r²SCAN+rVV10 gives the etch step (*O)Si(OH)3 + H2O(g) + H2O(g) → *OH + H2O(g) + Si(OH)4(g) (H2O breaking the last Si-O back bond, with a second H2O as the proton's relay; once the site has reacted with 1 H2O) on (0001)-oriented α-quartz (SiO₂) with 9.7 × 10¹⁴ geminal surface hydroxyls per cm² (1.44 nm² surface cell) (remark: this method missed its lab check on barriers; a higher saddle may lie on the way) an activation barrier (from the adsorbed state) of 2.11 eV, a transition-state energy (relative to the separated reactants) of 0.88 eV and a reverse barrier (from the adsorbed products) of 1.93 eV. rev-vdW-DF2//r²SCAN+rVV10 predicts that the etch step (*Si)3Si• + CH3Cl(g) → (*Si)3SiCl + CH3(g) (the dangling bond taking Cl from CH3Cl) on H-terminated Si(111) (one H per surface Si atom) (1.15 nm² surface cell) (remark: r2SCAN+rVV10 missed its lab check on barriers; semilocal DFT tends to lower or remove radicals' barriers) has an activation barrier (from the adsorbed state) of 0.22 eV, a transition-state energy (relative to the separated reactants) of -0.01 eV, a reverse barrier (from the adsorbed products) of 0.47 eV and an overall barrier (largest rise from any state to a later one, desorption included) of 0.22 eV.